Calculated properties

| Formula | Symmetry | Case | Theory | Result | experiment |
|---|---|---|---|---|---|
| TiS2 | C2/m | - | rev-vdW-DF2 | density of states N(E) averaged over approximately EF ± 0.4 eV 0.242 states/eV per atom | - |
| Sn2VTiS8 | P-3m1 | - | HLE17 | density of states N(E) averaged over approximately EF ± 0.4 eV 0.291 states/eV per atom; spin polarization near the Fermi level 76.60 %; maximum site-projected spin moment 2.054 μ_B | - |
| ScZr3Co8 | R3m | - | BLYP | density of states N(E) averaged over approximately EF ± 0.4 eV 1.242 states/eV per atom | - |
| ReWTe4 | Pmmn | - | LDA | density of states N(E) averaged over approximately EF ± 0.4 eV 0.361 states/eV per atom | - |
| Pb2Mg | Pnma | - | HISS | density of states N(E) averaged over approximately EF ± 0.4 eV 0.411 states/eV per atom | - |
| Rh4La3Ge4 | Immm | - | BEEF-vdW | density of states N(E) averaged over approximately EF ± 0.4 eV 0.597 states/eV per atom | - |
| Ti3VMo4Pd4 | Pmm2 | - | HSE06 | density of states N(E) averaged over approximately EF ± 0.4 eV 0.476 states/eV per atom | - |
| Hf6NO | P3 | - | r2SCAN | density of states N(E) averaged over approximately EF ± 0.4 eV 0.477 states/eV per atom; configurational energy (R-3 ordering taken as zero) 1.846 meV atom⁻¹ | - |
| Sc2Y3SiTe5 | C2/m | -0.8% (010) biaxial strain | r²SCAN+D3(BJ) | density of states N(E) averaged over approximately EF ± 0.4 eV 0.283 states/eV per atom; E_strained − E_unstrained 1.665 meV atom⁻¹; average in-plane stress (tensile positive) -1.198 GPa | - |
| manganese ditelluride | C2/m | - | r²SCAN+rVV10 | density of states N(E) averaged over approximately EF ± 0.4 eV 0.378 states/eV per atom; spin polarization near the Fermi level 61.66 %; maximum site-projected spin moment 3.570 μ_B | MnTe2 (cubic, Pa-3): ordered moment = 5 μB (for Mn, 4.2 K) |
| NbHfTe4 | P-3m1 | - | TASK | density of states N(E) averaged over approximately EF ± 0.4 eV 0.381 states/eV per atom | - |
| Cu3SrBa2As3 | R32 | ordered, space group R32, 67% unlike pairs | r²SCAN+SOC | density of states N(E) averaged over approximately EF ± 0.4 eV 0.226 states/eV per atom | - |
| Cd5S2Se2Te | P-1 | - | r2SCAN | density of states N(E) averaged over approximately EF ± 0.4 eV 0.094 states/eV per atom | - |
| VMgN2 | R-3m | FM | PBEsol | density of states N(E) averaged over approximately EF ± 0.4 eV 0.470 states/eV per atom; spin polarization near the Fermi level 6.97 %; polycrystalline shear modulus in the Voigt-Reuss-Hill approximation 168.9 GPa; VRH Young's modulus 406.0 GPa; stiffness matrix element C11 467.6 GPa; stiffness matrix element C12 85.69 GPa | - |
| ZrHf5Sc2N8 | I4/mmm | under 6 GPa pressure | r2SCAN | density of states N(E) averaged over approximately EF ± 0.4 eV 0.272 states/eV per atom | - |
| SnNi9Fe2 | P4/mmm | - | r2SCAN | density of states N(E) averaged over approximately EF ± 0.4 eV 0.564 states/eV per atom; spin polarization near the Fermi level -49.69 %; maximum site-projected spin moment 3.214 μ_B; orbital part of the moment on the most strongly magnetic element 0.036 μ_B | - |